According to r2SCAN, KZn2I5 (space group C2) has an energy of formation of -0.93 eV per atom.
At the r2SCAN level, cubic Os2NbIn (space group Fm-3m, No. 225) shows an energy of formation of -0.07 eV per atom.
According to r2SCAN, rhombohedral SrSnN2 (space group R-3m, No. 166) has an energy of formation of -0.40 eV per atom.
At the r2SCAN level, hexagonal UNpTi (space group P-6m2, No. 187) shows an energy of formation of -0.01 eV per atom.
According to HSE06, CaFeO(AsO4) (space group C2/c) has an energy of formation of -2.01 eV per atom.
According to r2SCAN+D4, hexagonal TaTeSe (space group P63mc, No. 186) has an energy of formation of -0.67 eV per atom.
At the PBE level, Sc5ZrSi4 (space group P4/m) shows an energy of formation of -0.73 eV per atom.
According to r2SCAN+rVV10, monoclinic CsClO4·H2O (space group C2, No. 5) has an energy of formation of -0.86 eV per atom.